We ran PBEsol on BeO (space group P63mc) (wurtzite structure, in tension along [10-10], other stresses relaxed) (remark: not checked against measurements) and found that its engineering strain corresponding to the ideal tensile strength is 15 %.